First-principles data

| Formula | Space group | Case | Method | Remark | Result |
|---|---|---|---|---|---|
| SrAg2Ge2 | I4/mmm | (101) top surface, current along [010], single crystal with fully diffuse surfaces | r2SCAN + a Boltzmann size-effect model | not checked against measurements; its bulk resistivity comes from a calculation that missed its lab check | resistivity of a 5 nm wide square wire at 295 K 54.8 μΩ-cm; resistivity of a 10 nm wide square wire at 295 K 34.9 μΩ-cm; resistivity of a 20 nm wide square wire at 295 K 24.8 μΩ-cm |
| gas-phase dissociation CuCl(NCMe)⁺ → Cu(NCMe)⁺ + Cl | - | NCMe: acetonitrile | ωB97M-V//ωB97X-D3(BJ) | not checked against measurements; unsure, as CCSD(T) disagrees; the double hybrid and the other functionals disagree | dissociation energy at 0 K 1.81 eV |
| TiSi2 | Fddd | stoichiometric crystal, with a the shortest axis and c the longest | r2SCAN + transition-state theory with r2SCAN vibrations | this method missed its lab check on diffusion in compounds; leaves out a mechanism that could be faster; a lower path may exist | E_a of the formula-unit net-transport diffusivity (not tracer) at 300 °C, ∥ b 4.91 eV; common logarithm of the b-axis net-transport diffusivity (not the tracer value) of whole formula units in cm²/s at 100 °C -64.4; common logarithm of the b-axis net-transport diffusivity (not the tracer value) of whole formula units in cm²/s at 300 °C -41.2; common logarithm of the b-axis net-transport diffusivity (not the tracer value) of whole formula units in cm²/s at 400 °C -34.8; D_0 for net transport of whole formula units (not tracer), ∥ b 90 cm²/s; b-axis activation volume for net diffusive transport of whole formula units (not tracer diffusion) 0.80 atomic volumes |
| interstitial La atom in a-SiOₓ (x = 1.5) | - | charge +1, mean over cells | HSE06 on r2SCAN geometries | not checked against measurements; the glass is a bond-switching model; may be too low, as a lower state was found | migration energy barrier to a distance of 10 Å, referenced to the lowest site 2.02 eV |
| a-SiO2 with a surface OH coverage of 4.1 per nm² | - | methoxo(methyl)bis(methylcyclopentadienyl)hafnium adsorbed on a full inhibitor layer of butylphosphonic acid (bound by BuPO3H2 + OH* → PC4H10O3* + H2O; 3.4 per nm²), less one molecule per cell,, 1.45 nm² cell | r2SCAN+rVV10 | not checked against measurements; a better pose may have been missed; one patch of a glass that a learned potential made; the slab has a lower form | non-dissociative adsorption energy (negative if bound) -0.85 eV |
| gaseous ICN | - | name: cyanogen iodide | r2SCAN-D4//ωB97X-D3(BJ) | - | adiabatic ionisation energy 10.59 eV |
| WSe2/H-MoSTe heterobilayer (AbA CbC stacking, Janus layer S–Mo–Te, all listed bottom to top) | - | sites lettered from the bottom, anions in capitals, strained to a common lattice | HSE06 on r2SCAN+rVV10 geometries | not checked against measurements | valence band edge E_v at the zone centre relative to the vacuum above the top surface -3.926 eV; layer-resolved VBM weight (layer 1, numbered bottom to top) 67 %; layer-resolved VBM weight (layer 2, numbered bottom to top) 33 %; conduction band minimum at 0.56 of the way along Γ–K relative to the top vacuum level -3.129 eV; contribution of layer 1 from the bottom to the conduction band minimum 2 %; contribution of layer 2 from the bottom to the conduction band minimum 98 % |
| regular carbon-carbon bond close to the polar-face 4H-SiC/SiO2 interface in model 4 | - | 1.1 Å into the 4H-SiC from interface 1, the Si face, (0001), of 4H-SiC against SiO2, at a site bonded to 1 C + 3 Si | HSE06 | one site in one model; one charge is only metastable; this method missed its lab check; includes rebonding | vertical (-2 → -1) level relative to the valence band maximum of 4H-SiC 2.24 eV; relaxation energy after the vertical transition from charge -2 to -1 1.47 eV; ΔQ (-1/-2) 2.1 amu^½ Å |